Calculated properties

PbHgS₂ (I-42d) | PET-MAD-S 1.6 (machine-learned potential) | lowest optical phonon frequency at Γ (imaginary shown as negative) 24.16 cm^-1
Ti₅VFe₆ (Immm) | DFT-r2SCAN (remark: doubtful: it includes the strain energy of another functional's geometry) | heat of formation -0.18 eV/atom
InGa5P2Sb4 (P3m1), on the lattice of InGa5P2As4 | rSCAN | density of states N(E) averaged over approximately E_F ± 0.4 eV 0.087 states/eV per atom
Bi2Te3O10 (C2/c), -0.75% biaxial strain in the (001) plane | DFT-PBEsol | hole conductivity effective mass (directional harmonic mean) 1.462 m_e | strain energy 0.556 meV atom⁻¹ | mean in-plane stress (negative in compression) -0.483 GPa
BaOsFeO₆ (P-31m) | DFT-PBEsol | total magnetic moment per atom 0.30 μB per atom
ScCr₄C₄ (I4/m), P = 6 GPa | mTASK | density of states N(E) averaged over approximately E_F ± 0.2 eV 0.666 states/eV per atom
XeC₂O₄F₂ (C2/m) | rVV10 | heat of formation -1.18 eV/atom
MnAl₆Pb₂ (P-62m) | r²SCAN+SOC | density of states N(E) averaged over approximately E_F ± 0.2 eV 0.319 states/eV per atom | maximum spin magnetic moment on a single atom 1.528 μ_B | largest magnitude of the atomic orbital moment μ_L 0.030 μ_B